Simulation summary

| Formula | Space group | Theory | Remark | Cell volume per atom [Å³/atom] |
|---|---|---|---|---|
| ordered Zr₀.₅Ti₁.₅VC₃ | C2/m | r2SCAN meta-GGA | - | 10 |
| BiSe₂ | P1̄ | HSE06+D3 | doubtful | 30 |